DFT results

compound	space group	case	method	remark	result
cubic Cu$_6$BiO$_8$	Fm$\bar{3}$m, No. 225	neutral interstitial Cu, 30-site supercell	r²SCAN	-	density of states within about 0.4 eV of the Fermi level 0.571 states/eV per atom
monoclinic FrSeO$_2$F	P2$_1$/m, No. 11	(010) face, t$_{film}$ = 9.9 Å	sX-LDA	-	ionization energy 7.5 eV
cubic Nb$_2$WMo	F$\bar{4}$3m, No. 216	(110) face, t$_{film}$ = 6.8 Å	PBEsol	doubtful	density of states within about 0.2 eV of the Fermi level 1.040 states/eV per atom
tetragonal PdCo$_2$Ge$_2$	P4/mbm, No. 127	(101) face, t$_{film}$ = 8.8 Å	HISS	doubtful: it includes the strain energy of another functional's geometry	surface energy -0.6 J/m2
orthorhombic Ti$_2$GaGe$_3$	Amm2, No. 38	neutral Ga vacancy, 54-atom supercell, referenced to the pure elements	r²SCAN+SOC	doubtful: it includes the strain energy of another functional's geometry	defect formation energy 1.2 eV
orthorhombic BeZnTe$_2$	Pna2$_1$, No. 33	-	HLE17	-	mean electron mass 0.30 m_e
tetragonal Sr$_2$IrCu$_3$Ga$_4$	P$\bar{4}$m2, No. 115	neutral Xe interstitial, 30-site supercell	HSE06	-	density of states within about 0.4 eV of the Fermi level 0.338 states/eV per atom
tetragonal Ba$_3$Ta$_2$O$_7$	I4/mmm, No. 139	neutral C interstitial, 24-site supercell	LDA	-	density of states within about 0.4 eV of the Fermi level 0.217 states/eV per atom
trigonal Sc$_2$Pd$_3$Al	P$\bar{3}$m1, No. 164	neutral Al antisite on the Pd site (next to 1 Al, 6 Pd and 7 Sc), 48-atom supercell, referenced to the pure elements	HSE06	doubtful: it includes the strain energy of another functional's geometry	defect formation energy 1.1 eV
Sr3FeSn2O9	P-3m1	-	PBEsol	-	net moment 0.3 μB/atom
cubic In$_2$Si$_2$O$_7$	Fd$\bar{3}$m, No. 227	Au substitutional on Si, 1 in every 8 substituted	MVS	-	net spin moment of the cell 1.004 μB; largest spin moment on one atom 0.436 μB
SrZnSi	P63/mmc	neutral C interstitial, 24-atom cell, from the pure elements	HSE06	doubtful: it includes the strain energy of another functional's geometry	defect formation energy 3.0 eV
6H-BaRuO3	P63/mmc	Cu substituting for Ru (site 2 of 2), 1 in 6	r²SCAN	doubtful: the cells may be in different spin or electronic states, so their differences needn't come from the stated change	density of states within about 0.4 eV of the Fermi level 0.336 states/eV per atom
monoclinic PtPdZn$_4$	C2/m, No. 12	(110) face, t$_{film}$ = 13.4 Å	PBEsol	-	surface energy 1.4 J/m2
triclinic Ca$_2$AlGeAs	P$\bar{1}$, No. 2	neutral Al vacancy, 30-atom supercell, referenced to the pure elements	SCAN+rVV10	doubtful: it includes the strain energy of another functional's geometry	defect formation energy 1.9 eV
Sc2CrH6	Fm-3m	(111) surface, 15.0 Å film	HSE06	-	ionization energy 3.5 eV